First-principles data

| crystal | symmetry | theory | share of polar phonons in the pure crystal's scattering of electrons at 600 K [%] | ratio of the best axis's peak power factor with electrons at 600 K by AMSET to the worst axis's at that doping | peak power factor with electrons at 600 K by AMSET along the best axis [μW/(cm K²)] | conductivity with 10¹⁹ electrons per cm³ at 600 K by AMSET [S/cm] | mobility with 10¹⁹ electrons per cm³ at 600 K by AMSET [cm²/(V s)] |
|---|---|---|---|---|---|---|---|
| GaInAg₂S₄ | I4̄, no. 82 | AMSET without the carriers' screening of phonons (r2SCAN's bands fitted to HSE06's, with spin-orbit coupling) | 93 | 1.0 | 4.3 | 123 | 77 |
| IrSbTe | P213 | AMSET without the carriers' screening of phonons (r2SCAN's bands fitted to HSE06's, with spin-orbit coupling) | 98 | 1.0 | 26.4 | 54 | 34 |
| CaIn2P2 | P63/mmc | AMSET without the carriers' screening of phonons (r2SCAN's bands fitted to HSE06's, with spin-orbit coupling) | 95 | 3.2 | 56.5 | 90 | 56 |
| CdSb-type zinc monoarsenide | - | AMSET without the carriers' screening of phonons (r2SCAN's bands fitted to HSE06's, with spin-orbit coupling) | 92 | 1.5 | 59.0 | 242 | 151 |